DFT results

Within r2SCAN meta-GGA, YReCo in Imma, #74 is found to have a B0 of 145 GPa.
NaGeN in R3m, #160 was studied in HSE06+D3, where its highest zone-centre vibrational wavenumber from HSE06, excluding the LO shift equals 610 cm^-1, its fraction of the total IR intensity in the strongest line (HSE06) equals 80 %, its band strength A of the most intense infrared absorption with the HSE06 hybrid functional equals 1616 km/mol per formula unit, its total IR intensity per unit volume (HSE06) equals 49.75 km/mol per Å³ and its wavenumber of the most intense infrared band calculated with HSE06 equals 498 cm^-1.
CeHfSbO6 in P-31c, #163 was studied in HSE06 hybrid DFT (remark: the magnetic order is undecided), where its maximum local moment m_max equals 0.95 Bohr magnetons, its saturation magnetisation μ_0M_s equals 0.09 T and its energetic preference for ferromagnetism over the lowest-lying alternative ordering equals 0.0 meV per magnetic atom.
ZnSn2O5 in Cmcm, #63 was studied in a photodiode's simulation (drift-diffusion, with HSE06's gap and AMSET on r2SCAN's bands), where its photodetector bandwidth equals 0.89 GHz, its efficiency-bandwidth product equals 0.39 GHz, its saturation photocurrent density equals 237.1 A/cm² and its QE at 355 nm equals 44 %.
Within r2SCAN+rVV10, Na9RhSi6O18 in R3, #146 is found to have a total magnetic moment per atom of 0.00 μB per atom.
Li7MgCu4Ge4 in P-43m, #215 (wavelength: 633, thickness: 10) was studied in DFT (PBEsol), where its absolute reflectance anisotropy between polarizations at 633 nm equals 0 points and its CIELAB a* − b* equals 27.
Within r2SCAN meta-GGA, Ba3HfNb4O15 in P4bm, #100 is found to have a high-frequency dielectric constant of 4.93, a min ω_opt(Γ) of 15 cm^-1, a frequency of the highest optical mode at the Γ point (LO–TO splitting included) of 881 cm^-1 and a mean infrared-active phonon frequency of 16 cm^-1.
Th3Pd5-type Er3Si5 was studied in r2SCAN+rVV10, where its B0 equals 89 GPa.
an ordered SnSb0.5As1.5(01-12) slab in P-3m1, #164 was studied in r2SCAN+rVV10, where its WF equals 4.27 eV.
Within r2SCAN meta-GGA, MgBeSiO4 in Pnma, #62 (ISPIN = 1) is found to have an atomic volume of 9.9 A^3/atom.
Within DD-r2SCANH with spin-orbit coupling, ZnAl2SiN4 in P-42m, #111 is found to have a theoretical band gap Eg of 5.09 eV.
Within r2SCAN meta-GGA, VCoAlB6 in Pbam is found to have a maximum local moment m_max of 1.08 Bohr magnetons, a saturation magnetisation μ_0M_s of 0.00 T, a magnitude of the spin polarization at the Fermi level of 0.00 % and an energetic preference for ferromagnetism over the lowest-lying alternative ordering of -14 meV per magnetic atom.